Computed values

- tetragonal MgIn2Se4 (space group #121), (101) slab, film thickness 5.2 Å: r²SCAN+SOC electron affinity 4.69 eV
- RbCl2 (space group I4/mmm), (100) surface, 4.5 Å film: LDA electron affinity 3.74 eV
- Mg2CdZnTe4 (space group R3m), (11-20) surface, 9.0 Å film: GGA-PBEsol electron affinity 3.54 eV
- Al2WO6 (space group P-31m), (11-20) surface, 9.5 Å film: sX-LDA electron affinity 5.23 eV
- orthorhombic AlB2PAs2 (space group #44), (100) slab, film thickness 7.0 Å: HSE electron affinity 4.62 eV
- tetragonal Ca3Ga2O6 (space group #139), (101) slab, film thickness 7.4 Å: LDA electron affinity 3.71 eV
- hexagonal CePdP (space group #194), (11-20) slab, film thickness 4.1 Å: r²SCAN electron affinity 3.43 eV
- monoclinic HgPH3 (space group #11), two-dimensional structure, 3 layers thick: LDA electron affinity 3.08 eV
- Ga3Al2As5 (space group I-4m2), (100) surface, 8.0 Å film: GGA-PBEsol electron affinity 4.18 eV
- orthorhombic Bi3InTe6 (space group #36), (010) slab, film thickness 7.6 Å: GGA-PBEsol electron affinity 4.42 eV
- orthorhombic GaAl2As3 (space group #36), (100) slab, film thickness 12.0 Å: LDA electron affinity 4.19 eV
- Ag2CdP2S6, sheet: LDA electron affinity 4.52 eV
- monoclinic ScGa2AlO6 (space group #15), (001) slab, film thickness 10.3 Å: GGA-PBEsol electron affinity 4.02 eV
- Mg2ZnS2Se (space group Cmc21), (100) surface, 11.9 Å film: r²SCAN electron affinity 2.78 eV
- Al5P2Sb3 (space group R3m), (11-20) surface, 8.3 Å film: GGA-PBEsol electron affinity 4.33 eV
- Si2Te2I (space group P-1), sheet, 2 layers: HSE12 electron affinity 3.14 eV
- K2LaReN4 (space group I-4), (100) surface, 9.1 Å film: r²SCAN+SOC electron affinity 2.54 eV
- Sc2InAlN4 (space group P4/mmm), (110) surface, 4.4 Å film: r²SCAN electron affinity 3.15 eV
- scheelite CaWO4, (101) slab, film thickness 9.5 Å: HLE17 electron affinity 3.53 eV
- monoclinic NaAuSe2 (space group #14), (100) slab, film thickness 13.6 Å: rMS-RPBEl electron affinity 4.06 eV
- trigonal Pb6Se5Te (space group #164), (10-10) slab, film thickness 3.8 Å: HSEsol electron affinity 3.64 eV
- tetragonal MgGeN2 (space group #122), (110) slab, film thickness 10.0 Å: HSE electron affinity 2.94 eV
- monoclinic W4MoS6Te4 (space group #8), two-dimensional structure, 2 layers thick: r²SCAN+D3(BJ)-ATM (remark: doubtful) electron affinity 3.51 eV
- triclinic YAsS4 (space group #2), two-dimensional structure, 2 layers thick: r²SCAN+D3(BJ) electron affinity 4.94 eV